DFT results

the exchange reaction ReF₆(g) + Al(C₂H₅)₃(g) → Re(C₂H₅)F₅(g) + Al(C₂H₅)₂F(g) was studied in ωB97X-D3(BJ), where its Re–F bond distance (reacting bond, first reactant) equals 1.82 angstrom, its MBO of the reacting Re–F bond in reactant 1 equals 1.07, its Hirshfeld stockholder charge of the first reactant's rhenium atom equals 0.92 e, its Al–C bond length (reacting bond, second reactant) equals 1.96 angstrom, its Al-C Mayer BO (reacting bond, reactant 2) equals 1.03 and its Hirshfeld charge on Al in the second reactant equals 0.57 e.

the transition state of the gas-phase protolysis ReF6 + HI → ReF5I + HF (doublet path) was studied in ωB97X-D3(BJ), where its length of the breaking Re–F bond equals 2.03 angstrom, its Mayer bond order of the breaking Re–F bond equals 0.65, its length of the breaking H–I bond equals 1.71 angstrom, its Mayer bond order of the breaking H–I bond equals 0.73, its length of the forming Re–I bond equals 2.87 angstrom and its Mayer bond order (MBO) of the Re–I bond being formed equals 0.67.

the transition state for the gas-phase ligand-exchange reaction ReF₆ + SiH₂I₂ → ReF₅I + SiH₂FI (doublet path) was studied in ωB97X-D3(BJ), where its length of the breaking Re–F bond equals 2.20 angstrom, its Mayer bond order of the breaking Re–F bond equals 0.33, its length of the breaking Si–I bond equals 2.67 angstrom, its Mayer bond order of the breaking Si–I bond equals 0.64, its length of the forming Re–I bond equals 2.72 angstrom and its Mayer bond order (MBO) of the Re–I bond being formed equals 0.83.